Calculations on rhodplumsite (Rh3Pb2S2) (biaxial ε∥ = +1.6%, (0001) plane) with PET-OMAD-S (machine-learned potential) yield a V/N of 19 Å³ per atom.